Crystal & Case & Functional & Remark & Result \\
\hline
methylated a-SiO$_2$ (SiOCH model) with 2.8 Si-CH$_3$ and 1.4 OH per nm² & octylphosphonic acid adsorbed, 2.90 nm² supercell & transition-state theory on rev-vdW-DF2//r²SCAN+rVV10 & not checked against measurements; one patch of a glass that a learned potential made; the slab may have a lower form & Arrhenius activation energy of molecular desorption (250 °C) 1.29 eV; log10 of the rate constant of molecular desorption in s⁻¹ (150 °C) 5.4; log10 of the rate constant of molecular desorption in s⁻¹ (250 °C) 8.4; log10 of the rate constant of molecular desorption in s⁻¹ (350 °C) 10.4; log10 of the rate constant of molecular desorption in s⁻¹ (450 °C) 11.8 \\
amorphous Si$_3$N$_4$ with 4.3×10¹⁴ cm⁻² NH$_2$ and 4.3×10¹⁴ cm⁻² NH & tricarbonyl(trimethylenemethane)ruthenium adsorbed on a full inhibitor layer of pivalic acid (bound by tBuCOOH + NH2* → C5H9O2* + NH3; 3.4 per nm²), less one molecule per cell,, 1.16 nm² supercell & transition-state theory on r²SCAN+rVV10 & not checked against measurements; one patch of a glass that a learned potential made; the slab has a lower form; with estimated vibrations & Arrhenius activation energy of molecular desorption (250 °C) 0.61 eV; log10 of the prefactor of molecular desorption in s⁻¹ (250 °C) 17.6; log10 of the rate constant of molecular desorption in s⁻¹ (150 °C) 10.3; log10 of the rate constant of molecular desorption in s⁻¹ (250 °C) 11.7; log10 of the rate constant of molecular desorption in s⁻¹ (350 °C) 12.6 \\
bare Ru(0001) surface & tricarbonyl(cycloheptatriene)molybdenum adsorbed, 1.01 nm² supercell & transition-state theory on optB88-vdW//r²SCAN+rVV10 & not checked against measurements; the adsorbed molecule has a nearly broken bond & Arrhenius activation energy of molecular desorption (250 °C) 4.24 eV; log10 of the rate constant of molecular desorption in s⁻¹ (150 °C) -30.2; log10 of the rate constant of molecular desorption in s⁻¹ (250 °C) -20.5; log10 of the rate constant of molecular desorption in s⁻¹ (350 °C) -14.0; log10 of the rate constant of molecular desorption in s⁻¹ (450 °C) -9.3 \\
bare W(110) surface & H2 adsorbed on a full inhibitor layer of 3-hexyne (bound by hexyne → C6H9* + ½ H2; 3.4 per nm²), 1.48 nm² supercell & transition-state theory on rev-vdW-DF2//r²SCAN+rVV10 & r2SCAN+rVV10 missed its lab check on layers' densities and losses & Arrhenius activation energy of molecular desorption (250 °C) 0.24 eV; log10 of the rate constant of molecular desorption in s⁻¹ (150 °C) 12.1; log10 of the rate constant of molecular desorption in s⁻¹ (250 °C) 12.6; log10 of the rate constant of molecular desorption in s⁻¹ (350 °C) 13.0 \\